Computed values

cubic DyAgCu4 in F-43m, No. 216 by DFT-PBEsol (remark: doubtful: the run may have ended in a false, metastable or unconverged electronic or spin state) => density of states within about 0.2 eV of the Fermi level 1.953 states/eV per atom, spin polarisation near the Fermi level -71.06 %, largest spin moment on one atom 4.772 μB
rhombohedral Cd4SnSTe4 in R-3m, No. 166 by PET-OMAD-S (machine-learned potential) => bulk modulus 55 GPa
SrAg2GeS2Se2 in P1, -2% biaxial strain in the (010) plane by evGW@r2SCAN => calculated band gap 1.35 eV
Sc7Ni2Te2 in Imm2, -1.5% uniaxial strain along [100] by DFT (LDA) => density of states within about 0.4 eV of the Fermi level 0.956 states/eV per atom